Simulation summary

hexagonal Li3P (space group P63/mmc) was studied in DFT (PBEsol), where its lattice constant a equals 4.229 Å, its cell length c equals 7.556 Å, its density equals 1.470 g/cm^3, its average nearest-neighbor distance ⟨dNN⟩ equals 2.475 Å and its minimum nearest-neighbour distance equals 2.442 Å. In experiments on it, a = 4.273, c = 7.595 Å (Na3As type) and the density is 1.43 g/cm³ (hexagonal).
A neutral Co vacancy defect (VCo) (site 2 of 2) in Co3NiSi8 (space group #12) (36-atom cell, from the pure elements) was studied in DFT (PBEsol), where its formation enthalpy equals 2.65 eV.
Within PBE+D4, monoclinic GaAlO3 (001) (11.2 Å film) (remark: doubtful: it includes the strain energy of another functional's geometry) is found to have a surface formation energy of 2.37 J m-2.
A Mn substitutional on Mo (MnMo) in gamma-MoC (space group #187) (12.5% Mn) was studied in DFT (PBEsol), where its N(E) within ~0.4 eV of EF equals 0.258 states/eV per atom.
Hf2SiGeO8 (space group #71) was studied in DFT (PBEsol), where its calculated electronic band gap equals 1.60 eV.
TiSiC2 (space group #160) was studied in PET-MAD-S 1.6+D3(BJ) (machine-learned potential), where its frequency of the lowest Γ-point optical mode (negative values denote imaginary frequencies) equals 197.6 cm^-1.
Within optB88-vdW, a 2D slab of Ni2SeTe (space group #160) (3 layers) is found to have a calculated electronic band gap of 0.00 eV.
Within MACE-MPA-0 (machine-learned potential), rutile HfO2 (001) (8.0 Å film) is found to have a surface formation energy of 2.04 J m-2.
Within DFT (PBE), Sb substituting for Ge (site 2 of 3) in Ge7Si (space group R3) (3.57% Sb) is found to have a N(E) within ~0.4 eV of EF of 0.241 states/eV per atom.
Within PBE+D3(BJ), Pt4Se4TeS3 (space group #156) is found to have a volume of 19.5 Å3/atom.
The (11-20) surface of Y2ScAlN4 (space group R3m) (4.9 Å film) was studied in DFT (PBEsol), where its calculated smallest direct gap equals 0.344 eV.
Within DFT (PBEsol), a Sb substitutional on Bi (SbBi) in Li3Bi (space group #194) (1 in 6) is found to have a ΔE_sub of -0.33 eV.